Computed values

Compound, Space group, Functional, Remark, Phonon-limited resistivity at 300 K [μΩ cm]
BaPdAs, No. 187, r2SCAN, doubtful: two programs disagree under PBEsol, 32.1